Computed values

Na15Sn4ReO18F2 (space group P2) / HSE06 hybrid DFT / calculated band gap: 1.6 eV
Co4VO6(PO4) (space group C2) / r²SCAN+U / volume: 11 Å^3/atom
monoclinic CoN₃Sr₄ (space group P2/m) / r2SCAN meta-GGA / volume: 23 Å^3/atom
monoclinic ordered In₀.₅Ga₀.₅Sb₂ (space group Cm) / r²SCAN+rVV10 / volume: 31 Å^3/atom
rhombohedral BeFe₄SiV₂ (space group R-3m) / r2SCAN meta-GGA / calculated density: 7.23 g/cm^3 / energy relative to competing phases: 21 meV atom⁻¹ / atomisation energy per atom: 4.82 eV per atom
monoclinic BiS₇Ta₂ (space group P2₁/m) / r²SCAN+rVV10 / calculated density: 6.05 g/cm^3 / energy relative to competing phases: 136 meV atom⁻¹ / atomisation energy per atom: 4.81 eV per atom / Fermi-level density of states: 0.45 per eV per atom
(001) tetragonal AlIrMn surface (space group P4/mmm) / r2SCAN meta-GGA / E_surf: 1.8 J m-2
monoclinic As₁₇Fe₇ (space group C2/m), double counting: fixed, bands: r2scan, kelvin: 600 / r²SCAN+DMFT at 600 K with a fixed double counting, paramagnetic / PM-state E_gap (DMFT): 0.0 eV / largest long-time local moment (z component, paramagnetic DMFT): 0.59 Bohr magnetons / largest single-axis instantaneous local moment from dynamical mean-field theory: 1.71 Bohr magnetons
monoclinic Al₅Be₄O₁₆V₃ (space group Pm) / r²SCAN+U / calculated density: 3.97 g/cm^3 / energy relative to competing phases: 5 meV atom⁻¹
cubic CMn₃Ti₃ (space group Fd-3m) / r2SCAN meta-GGA / volume: 14 Å^3/atom
trigonal NO₂YZr (space group P-3m1) / HSE06 hybrid DFT / calculated minimum direct energy gap: 3.25 eV / calculated energy gap including spin-orbit interaction: 3.25 eV
AlMo3N5 (space group Pmn21) / r2SCAN meta-GGA / enthalpy of formation: -0.8 eV per atom
(21-30) hexagonal B₃Co₃Ni₄ surface (space group P6₃mc) / r2SCAN meta-GGA / E_surf: 2.6 J m-2
(301) tetragonal Br₅P surface (space group P4/nmm) / r²SCAN+rVV10 (remark: perhaps lowered by a distortion) / E_surf: 0.2 J m-2
LaCo2As3 (space group Amm2) / r²SCAN+rVV10 / largest atom-resolved magnetic moment: 1.02 Bohr magnetons / magnetization: 0.00 T / absolute value of the spin polarization at E_F: 0.00 % / E(lowest non-FM order) − E(FM): -48 meV per magnetic atom
hexagonal HNZr (space group P-62m) / HSE06 hybrid DFT / calculated band gap: 1.9 eV
rutile NbO₂ / r2SCAN meta-GGA / enthalpy of formation: -2.7 eV per atom; vs measured: formation enthalpy -797 kJ/mol (rutile type)
tetragonal Mo₂O₇Y₂ (space group I4₁/a) / r²SCAN+U / calculated density: 5.86 g/cm^3 / energy relative to competing phases: -24 meV atom⁻¹
tetragonal AlPS₄ (space group P-42c) / r2SCAN meta-GGA / ε_elec from r2SCAN: 4.29
tetragonal Mg₂Ti₃ (space group P4/nmm) / r2SCAN meta-GGA / volume: 19 Å^3/atom
triclinic LaO₁₂Ti₇ (space group P1) / r²SCAN+U / calculated density: 5.02 g/cm^3
monoclinic LuO₈RbS₂ (space group P2/c) / r2SCAN meta-GGA / enthalpy of formation: -2.2 eV per atom
NiAuO2(NO3) (space group P63/m) / r²SCAN+rVV10 / calculated density: 5.67 g/cm^3 / energy relative to competing phases: 148 meV atom⁻¹ / atomisation energy per atom: 3.86 eV per atom
Sc2Au4ZnAl (space group P-3m1), (10-10) surface / r2SCAN meta-GGA / work function φ: 4.1 eV
monoclinic RuSe₆Sn₂ (space group C2/m) / r²SCAN+rVV10 / enthalpy of formation: -0.3 eV per atom
Fe3MoO6 (space group R-3), transition: Curie / HSE06 fit to orders / mean-field T_C from exchange constants fitted to HSE06 energies of magnetic configurations: 946 K / Curie–Weiss temperature Θ_CW from a spin-model fit to HSE06 energies of magnetic orders: -689 K / magnon bandwidth from HSE06 energy mapping: 280 meV / magnon stiffness by total-energy mapping with HSE06: 257 meV Å²
orthorhombic MgNi₄S₅ (space group C222₁) / r²SCAN+rVV10 / magnetic moment per atom: 0.0 μB per atom
monoclinic F₄Fe₂O (space group P2₁/c) / derived from the RPA on the spins' coupling (on r²SCAN+U's orbitals) / RPA energy of the ferromagnetic state relative to the most stable antiparallel order: 140 meV per magnetic atom
tetragonal Ca₃Cr₄O₈Sr (space group P4/mmm), transition: Néel / HSE06 fit to orders, Monte Carlo / T_N from exchange constants fitted to HSE06 energies of spin configurations: 681 K
orthorhombic CrNbRuSe₆ (space group C222₁) / r²SCAN+rVV10 / enthalpy of formation: -0.7 eV per atom
triclinic O₆ScSi₂ (space group P-1) / r2SCAN meta-GGA / volume: 11 Å^3/atom
orthorhombic CdInMoO₄ (space group Imma) / r²SCAN+U / magnetic moment per atom: 0.0 μB per atom